First-principles data

Task: estimate the r2SCAN+U result for Ca2Co3O8 (space group P63mc).
Answer: absolute difference between majority- and minority-spin VBM energies 0.33 eV and E_CBM(opposite spin) − E_CBM 0.33 eV

Q: What does r2SCAN+U give for hexagonal CrF6K2?
A: The absolute difference between majority- and minority-spin VBM energies is 1.54 eV and the E_CBM(opposite spin) − E_CBM is 1.47 eV.

Task: estimate the r2SCAN+U result for triclinic Li12Mo5O17 (lithium molybdenum oxide) (space group #2).
Answer: absolute difference between majority- and minority-spin VBM energies 0.02 eV and E_CBM(opposite spin) − E_CBM 0.03 eV

Task: estimate the r2SCAN+rVV10 result for orthorhombic KCdPuTe3 (potassium cadmium plutonium telluride) (space group #63).
Answer: absolute difference between majority- and minority-spin VBM energies 0.65 eV and E_CBM(opposite spin) − E_CBM 1.21 eV

Task: estimate the r2SCAN+U result for monoclinic Br6I2Na3U (space group #12).
Answer: absolute difference between majority- and minority-spin VBM energies 0.00 eV and E_CBM(opposite spin) − E_CBM 0.72 eV

Q: What does r2SCAN+U give for monoclinic Cl4INaU (space group #12)?
A: The absolute difference between majority- and minority-spin VBM energies is 0.55 eV and the E_CBM(opposite spin) − E_CBM is 0.99 eV.

Task: estimate the r2SCAN+rVV10 result for C10H14CrN2NaO8 (space group C2/c).
Answer: absolute difference between majority- and minority-spin VBM energies 0.92 eV and E_CBM(opposite spin) − E_CBM 0.07 eV

Task: estimate the r2SCAN+rVV10 result for orthorhombic TlEuBr3 (thallium europium bromide) (space group #63).
Answer: absolute difference between majority- and minority-spin VBM energies 3.15 eV and E_CBM(opposite spin) − E_CBM 0.20 eV

Q: What does r2SCAN+U give for triclinic TiO (titanium oxide) (space group #1)?
A: The absolute difference between majority- and minority-spin VBM energies is 0.33 eV and the E_CBM(opposite spin) − E_CBM is 0.23 eV.

Task: estimate the r2SCAN+U result for rhombohedral ZnMn3O7 (zinc manganese oxide) (space group #148).
Answer: absolute difference between majority- and minority-spin VBM energies 0.30 eV and E_CBM(opposite spin) − E_CBM 0.64 eV

Task: estimate the r2SCAN+U result for trigonal CoPtNpO6 (cobalt platinum neptunium oxide) (space group #163).
Answer: absolute difference between majority- and minority-spin VBM energies 0.32 eV and E_CBM(opposite spin) − E_CBM 0.10 eV

Q: What does r2SCAN+rVV10 give for orthorhombic Fr2CuMnS4 (francium copper manganese sulfide) (space group #70)?
A: The absolute difference between majority- and minority-spin VBM energies is 0.18 eV and the E_CBM(opposite spin) − E_CBM is 0.95 eV.

Q: What does r2SCAN+U+rVV10 give for rhombohedral Li2WBr6 (lithium tungsten bromide) (space group #148)?
A: The absolute difference between majority- and minority-spin VBM energies is 0.57 eV and the E_CBM(opposite spin) − E_CBM is 1.18 eV.

Task: estimate the r2SCAN+U result for monoclinic Ca3V5O12 (calcium vanadium oxide) (space group #15).
Answer: absolute difference between majority- and minority-spin VBM energies 2.92 eV and E_CBM(opposite spin) − E_CBM 0.99 eV

Task: estimate the r2SCAN+U result for monoclinic Cl4F2NpRb2 (space group #12).
Answer: absolute difference between majority- and minority-spin VBM energies 0.75 eV and E_CBM(opposite spin) − E_CBM 0.55 eV

Task: estimate the r2SCAN+rVV10 result for triclinic C30H14CuF8O4 (space group #2).
Answer: absolute difference between majority- and minority-spin VBM energies 0.42 eV and E_CBM(opposite spin) − E_CBM 0.71 eV

Q: What does r2SCAN+U give for triclinic KNiH9C2O10 (space group #2)?
A: The absolute difference between majority- and minority-spin VBM energies is 0.47 eV and the E_CBM(opposite spin) − E_CBM is 0.71 eV.

Q: What does r2SCAN+U+rVV10 give for CuGa2Cl8 (space group P21/c)?
A: The absolute difference between majority- and minority-spin VBM energies is 0.05 eV and the E_CBM(opposite spin) − E_CBM is 3.22 eV.

Q: What does r2SCAN+U+rVV10 give for monoclinic MnFeBr4 (manganese iron bromide) (space group #12)?
A: The absolute difference between majority- and minority-spin VBM energies is 0.31 eV and the E_CBM(opposite spin) − E_CBM is 1.00 eV.

Task: estimate the r2SCAN+U result for chromium jarosite (Cr3H6KO14S2).
Answer: absolute difference between majority- and minority-spin VBM energies 0.40 eV and E_CBM(opposite spin) − E_CBM 0.22 eV

Q: What does r2SCAN+U give for Br6CeCs2Na double perovskite?
A: The absolute difference between majority- and minority-spin VBM energies is 1.47 eV and the E_CBM(opposite spin) − E_CBM is 0.88 eV.

Q: What does r2SCAN+U give for monoclinic LiCeSn2Br8 (lithium cerium tin bromide) (space group #10)?
A: The absolute difference between majority- and minority-spin VBM energies is 0.08 eV and the E_CBM(opposite spin) − E_CBM is 0.81 eV.

Q: What does r2SCAN+U give for Mn3Cr3V2O16 (space group P1)?
A: The absolute difference between majority- and minority-spin VBM energies is 1.28 eV and the E_CBM(opposite spin) − E_CBM is 0.93 eV.

Q: What does r2SCAN+rVV10 give for monoclinic Tl3GdBr6 (thallium gadolinium bromide) (space group #5)?
A: The absolute difference between majority- and minority-spin VBM energies is 0.06 eV and the E_CBM(opposite spin) − E_CBM is 0.51 eV.

Task: estimate the r2SCAN+U result for rhombohedral CoLa2MnO6.
Answer: absolute difference between majority- and minority-spin VBM energies 0.19 eV and E_CBM(opposite spin) − E_CBM 0.67 eV

Q: What does r2SCAN+U give for TlSrUCl6 (space group P-31c)?
A: The absolute difference between majority- and minority-spin VBM energies is 2.49 eV and the E_CBM(opposite spin) − E_CBM is 0.19 eV.

Q: What does r2SCAN+rVV10 give for C12H10CuN4O4 (space group P21/c)?
A: The absolute difference between majority- and minority-spin VBM energies is 0.11 eV and the E_CBM(opposite spin) − E_CBM is 0.83 eV.

Q: What does r2SCAN+U give for Li3Mn(PO4)2 (space group C2/c)?
A: The absolute difference between majority- and minority-spin VBM energies is 0.63 eV and the E_CBM(opposite spin) − E_CBM is 1.79 eV.

Q: What does r2SCAN meta-GGA give for rhombohedral Nb3O24P6Te (space group #146)?
A: The absolute difference between majority- and minority-spin VBM energies is 2.66 eV and the E_CBM(opposite spin) − E_CBM is 0.12 eV.

Task: estimate the r2SCAN+rVV10 result for monoclinic AmKSe4Si (space group #4).
Answer: absolute difference between majority- and minority-spin VBM energies 0.39 eV and E_CBM(opposite spin) − E_CBM 2.46 eV

Task: estimate the r2SCAN+U result for triclinic CoFe2O24P6V3 (space group #1).
Answer: absolute difference between majority- and minority-spin VBM energies 0.01 eV and E_CBM(opposite spin) − E_CBM 0.01 eV

Task: estimate the r2SCAN+rVV10 result for Na2CeSbTe4 (space group P2/m).
Answer: absolute difference between majority- and minority-spin VBM energies 0.60 eV and E_CBM(opposite spin) − E_CBM 0.03 eV